DFT results

| Compound | System | Method | Remark | Intensity-weighted average harmonic wavenumber [1/cm] |
|---|---|---|---|---|
| α-cristobalite SiO2(101) with 4.9 single silanols per nm² | band of the symmetric C-H stretch of CH3 bonded to Al (2 modes per cell) at the reacting site after the step Hf-O-H* + AlMe3 → Hf-O-AlMe2* + CH4 (earlier: HfCl4 binds at O-H and loses Cl as HCl, then H2O replaces the grafted group's Cl with OH, releasing HCl (three times)), 1.6 nm² cell | GGA-PBEsol | such values missed their lab check in r2SCAN+rVV10; the product may have lower forms | 2929 |